triclinic Cs2AlGaC4O12 in P-1 by MACE-MPA-0 (machine-learned potential) => transverse acoustic velocity vT in polycrystalline form 2.641 km/s, Debye temperature from elastic constants 364.5 K
(10-10)-oriented rhombohedral LaNi2Ga surface in R-3m, thickness t = 12.0 Å by HSEsol => WF 3.6 eV